CaLa2Rh2 (P4/mbm) by r²SCAN => wavelength (dip in reflectance) 550 nm, reflectance (dip in reflectance) 52 %
FeRuSi2 (Pmma) by r²SCAN => wavelength (dip in reflectance) 730 nm, reflectance (dip in reflectance) 42 %
rock-salt germanium selenide (Fm-3m) by r²SCAN => wavelength (dip in reflectance) 420 nm, reflectance (dip in reflectance) 66 %
Li2AuGe (F-43m) by r²SCAN => wavelength (dip in reflectance) 490 nm, reflectance (dip in reflectance) 9 %
Sc2CoPd (P4/mmm) by r²SCAN => wavelength (dip in reflectance) 550 nm, reflectance (dip in reflectance) 38 %
YZr4Ru5 (P4/mmm) by r²SCAN => wavelength (dip in reflectance) 480 nm, reflectance (dip in reflectance) 46 %
Zr2Ni2Cu2InAl (P-4m2) by r²SCAN => wavelength (dip in reflectance) 520 nm, reflectance (dip in reflectance) 39 %
Sc2HfIr9 (P4/mmm) by r²SCAN => wavelength (dip in reflectance) 440 nm, reflectance (dip in reflectance) 41 %